Computed values

| crystal | symmetry | case | method | density of states within about 0.4 eV of the Fermi energy [states/eV per atom] |
|---|---|---|---|---|
| trigonal Pt2Ta2SSe7 | P3m1 | - | HSE06+D3(BJ) | 0.248 |
| monoclinic calcium silver gold phosphide (Ca2Ag7AuP4) | Pm | under biaxial strain of +1.2% in the (001) plane | mBEEF | 0.147 |
| monoclinic Ti-Pd-Pt compound Ti10PdPt | C2/m | - | r²SCAN+SOC | 1.280 |
| trigonal Y2AsSb | P-3m1 | - | hybrid DFT (HSE06) | 0.112 |